DFT results

Q: What does r2SCAN meta-GGA give for the (10-11)[1-210] symmetric tilt grain boundary of hcp Ru?
A: The shortest Ru-Ru distance is 2.53 Å.